Q: What does r2SCAN meta-GGA give for the Ta_B defect in cubic boron monophosphide (neutral, 2 unpaired electrons)?
A: The Ta–P distance to the 4 nearest P neighbors is 2.30 Å and the k_stretch(Ta–P) for the 4 nearest P atoms is 18.3 eV/Å².

Q: What does r2SCAN meta-GGA give for Ta on Ga's site in zinc-blende GaP [F-43m] (neutral, 2 unpaired electrons)?
A: The Ta–P distance to the 4 nearest P neighbors is 2.42 Å and the k_stretch(Ta–P) for the 4 nearest P atoms is 10.1 eV/Å².